Computed values

Q: What does transition-state theory on PBE0-D3(BJ) give for the gas-phase reaction PdCp(allyl) + HF → Pd(allyl)F + CpH (remark: not checked against measurements; the saddle lies below the separated products; the barrier from the reactants' complex may be much higher)?
A: The log10(k_obs/s⁻¹) under pseudo-first-order conditions, 100 Pa co-reactant, 200 °C is -2.8, the log10(k_obs/s⁻¹) under pseudo-first-order conditions, 100 Pa co-reactant, 300 °C is -0.8 and the log10(k_obs/s⁻¹) under pseudo-first-order conditions, 100 Pa co-reactant, 400 °C is 0.2.

Task: estimate the r2SCAN+rVV10 result for BCl3 on fluorinated m-HfO2(001) (7.6 bridging F/nm²) (undissociated, 0.95 molecules/nm²) (remark: partly dissociated, with a bond stretched by over 18%; one of several forms of this termination; the surface is metastable, as it has a lower form).
Answer: shortest adsorbate–surface Cl–Hf distance 2.55 Å, shortest adsorbate–surface B–O distance 1.45 Å and largest adsorption-induced change in B-Cl bond length 0.380 Å

Q: What does r2SCAN+rVV10//rev-vdW-DF2 give for AlCl3 sublimation (layered crystal, C2/m, 2 formula units in the primitive cell) (remark: the same calculation in rev-vdW-DF2 missed its lab check on differences between like compounds)?
A: The electronic energy change on sublimation (no vibrational terms) is 136.5 kJ/mol and the ΔH_sub(298 K) is 132.2 kJ/mol.

Task: estimate the HSE06-D3(BJ)//r2SCAN+rVV10 result for the reaction N-AlMeCl* + NH3 → N-AlCl(NH2)* + CH4 (co-reactant's ligand exchange; following N-H* + AlMe2Cl → N-AlMeCl* + CH4; the grafted Al is bonded to one N and two NH2 of the surface) on β-phase Si3N4(0001) with surface group densities of 6.0 nm⁻² (NH2) and 6.0 nm⁻² (NH) (surface supercell of 1.50 nm²) (remark: not checked against measurements).
Answer: adsorption energy before reaction (negative if bound) -0.39 eV, E_rxn (separated products vs. separated reactants) -0.97 eV, reaction energy from separated reactants to adsorbed products, before desorption -1.15 eV and energy cost of desorbing the gaseous product from the surface 0.18 eV

Q: What does r2SCAN give for an O atom (bonded to 2 Ga and 1 Zn; 2.44 Å from the defect) at interstitial H (charge -1; as a hydroxyl; nearest metals Ga at 2.5 Å, Ga at 2.5 Å, Zn at 2.6 Å, Zn at 2.7 Å and Ga at 3.1 Å) in amorphous Ga-Zn oxide (Ga:Zn = 2:1) (remark: not checked against measurements; a learned potential made the glass; metals trap two of the electrons, and in HSE06 such forms are almost never as stable as charge +1; includes a lasting rearrangement of the glass; without the cell's charged background, about 0.2 eV higher per unit of positive charge; with the core hole its sign may differ)?
A: The ΔEB(O 1s, initial state) with respect to the pristine-film O average is -0.53 eV and the initial-state chemical shift of the O 1s XPS binding energy from the same atom's defect-free value is -0.54 eV.

Q: What does r2SCAN give for Ta-terminated rock-salt TaN(111), 7 atomic planes thick, sandwiched between CsCl-type RuSi(110) (bottom/middle/top, surface cell ratio 8:11:8, ε_max = 3.6%, in-plane rotation of close-packed rows between adjacent crystals 8° (lower interface), 8° (upper interface)) (remark: an idealized interface)?
A: The vertical distance between the facing atomic planes of TaN and the RuSi below it is 2.29 Å, the shortest Si–N interatomic distance at the lower RuSi/TaN interface is 3.44 Å, the shortest Si–Ta interatomic distance at the lower RuSi/TaN interface is 2.46 Å, the shortest Ru–N interatomic distance at the lower RuSi/TaN interface is 3.64 Å and the shortest Ru–Ta interatomic distance at the lower RuSi/TaN interface is 2.51 Å.

Q: What does a mean-field microkinetic model on optB88-vdW//rev-vdW-DF2 (worse than guessing on published processes) give for Ru thermal ALD on Ru(0001) with RuF5 as the precursor and HCOOH as the co-reactant (doses: 10 Pa for 2 s then 100 Pa for 10 s, with 5 s purges) (remark: this model missed its lab check; no growth of Ru; that may be false, as this functional puts deposition too far uphill)?
A: The net Ru growth per cycle at 100 °C is 0.00 atoms/nm².

Task: estimate the r2SCAN+rVV10 result for the etch step *Ti + *OH + HBr(g) → *Ti-Br + H2O(g) (HBr turning OH into H2O) on TiN(111), with a full layer of O in the places of the next N, and H on one O in three (cell area 0.93 nm²).
Answer: length of the Ti–Br bond formed in the reaction, in the product geometry 2.65 Å